Simulation summary

According to r2SCAN on HSE06 geometries, vanadium on the Si site in beta-Si<sub>3</sub>N<sub>4</sub> (charge -2, spin 3/2, about Cs symmetry, nucleus: V with 4 N at 1.98 to 2.00 Å, part of the defect and with the most spin) (remark: transition-metal guests' couplings missed their lab check; the orbital term is left out, and may be large) has an A<sub>iso</sub>(⁵¹V) of -59.9 MHz and a dipolar ⁵¹V hyperfine coupling T (A∥ = a<sub>iso</sub> + 2T) of -15.1 MHz.